First-principles data

Formula; Case; Theory; Remark; O–H interatomic distance, q = +2 [angstrom]; Harmonic ν(O-H) at charge state +2 [1/cm]; O-H stretch wavenumber with anharmonic correction, charge +2 [1/cm]; O-D stretch frequency in the harmonic approximation, charge state +2 [1/cm]; ν_anh(O-D), charge +2 [1/cm]
P vacancy decorated with H near the Al2O3 on In-terminated InP(001) interface; distance into InP from interface 1: 2.0 Å (upper cation-terminated (001) face of InP, Al2O3 overlayer); r2SCAN; "one site in one model; the passivant doesn't stay bonded at the defect; its depth differs with its charge; this method missed its lab check"; 0.986; 3298; 2967; 2401; 2228